Calculated properties

Crystal  Space group  Case  Functional  Remark  Heat of solution of beryllium (references: bulk Be and bulk Ta) [eV]
N$_{5}$Ta$_{4}$  I4/m  point defect Be$_{\mathrm{Ta}}$  RPBE on r2SCAN geometries  not checked against measurements  1.18